When Li4MgZnSiGeO8 in Pm is calculated with vdW-DF, the alloy formation enthalpy from the Pm parent compounds Li4Mg2SiGeO8 and Li4Zn2SiGeO8 is 0.202 meV/atom.